Calculated properties

C$_{26}$H$_{10}$F$_{2}$N$_{4}$Se$_{2}$ [P$\bar{1}$, triclinic] | r2SCAN+rVV10 | 45 component of the elastic stiffness tensor in Voigt notation 3.0 GPa | 46 component of the elastic stiffness tensor in Voigt notation -1.5 GPa | 56 component of the elastic stiffness tensor in Voigt notation -1.4 GPa